DFT-r2SCAN predicts that Zn7Pt4Ca3 in C2/m has a resistivity times mean free path along worst axis of 28.2 ×10⁻¹⁶ Ω m². DFT-r2SCAN predicts that Pt3FeO8 in P6_3mc has an energy of formation of -0.73 eV per atom.